Calculated properties

- Ga2Al5P4Bi3 [R3m]: PET-OMat-S (machine-learned potential) E_form -0.17 eV per atom
- CsLiCdTeSe [C2221]: HSE06 density 4.755 g/cc, mean NN distance 2.943 Å, lattice parameter a 6.449 Å, lattice parameter b 15.48 Å, lattice parameter c 6.419 Å, average nearest-neighbor distance around Te (CN = 4) 2.868 Å
- tetragonal Ru-Rh-In-Ga compound RuRh₂In₂Ga [I4/mmm]: HSE06 bulk modulus B 188 GPa
- rhombohedral Sb₂S₂Te [R3̄m], +1.5% biaxial strain in the (0001) plane, other dimensions held: LDA computed E_g 0.66 eV
- MoZnAl2 [I4/mmm]: SevenNet-l3i5 (machine-learned potential) volume per atom 15.0 Å^3/atom
- SiBiSe3 [P-31m], on the lattice of SiBiTe3: r2SCAN+D3(BJ) (remark: without LO-TO splitting) highest Γ-point phonon frequency 547 1/cm
- tetragonal Y-Zn-Al-In compound Y₆Zn₂Al₃In [I4mm]: PET-OMat-S (machine-learned potential) transverse sound velocity v_t of the polycrystalline aggregate 2.538 km/s, Debye temperature (elastic) 292.6 K
- tetragonal MgScNS [P4/mmm]: HSE06 computed E_g 1.63 eV
- CuAgAl2S2Se2 [P1]: LDA computed E_g 1.15 eV
- tetragonal indium phosphide (InP) [I4/m]: HSE06 average DOS within approximately ±0.2 eV of the Fermi level 0.397 states/eV per atom
- BaCa3S4 [P4/mmm]: SevenNet-l3i5+D3(BJ) (machine-learned potential) (remark: without LO-TO splitting) highest Γ-point phonon frequency 286 1/cm
- hexagonal potassium zinc phosphide (KZnP) [P6₃/mmc]: MACE-MPA-0 (machine-learned potential) frequency of the lowest Γ-point optical mode (negative values denote imaginary frequencies) 46.83 1/cm